DFT results

transition-state theory on optB88-vdW//r2SCAN+rVV10 (no better than guessing on published processes) gives the initial uptake of MoOCl4 with no inhibitor on TiN(111), with a full layer of NH in the places of the next N versus amorphous SiO2 with 4.1 OH per nm² (precursor at 10 Pa) (remark: r2SCAN+rVV10 missed its lab check on sticking probabilities; first steps on ideal surfaces, not a film's selectivity; one patch of a glass that a learned potential made; the slab has a lower form; this approach missed its lab check on selectivity; uptake on NH-covered TiN may be too high) a log10 of the uptake rate on NH-covered TiN over that on SiO2 (250 °C) of 1.1, a log10 of the uptake rate on NH-covered TiN over that on SiO2 (400 °C) of 1.9 and a log10 of the uptake rate on NH-covered TiN over that on SiO2 (550 °C) of 1.9.